First-principles data

[PBEsol on HSE06 geometries] wurtzite gallium nitride [P6_3mc, #186], calcium-on-gallium substitution adjacent to an interstitial lithium atom, charge +1, spin 1/2, about Cs symmetry, nucleus: Li with 3 N at 1.95 to 2.01 Å, 5 Ga at 2.34 to 2.47 Å and 1 Ca at 2.47 Å, part of the defect, 4.57 Å from the atom with the most spin: isotropic ⁷Li hyperfine coupling a = -0.28 MHz, axial ⁷Li hyperfine coupling b (A∥ = a + 2b) = 0.24 MHz, quadrupole coupling eQVzz/h of ⁷Li = -0.16 MHz, net spin on the atom (in its Voronoi cell) = -0.001 electrons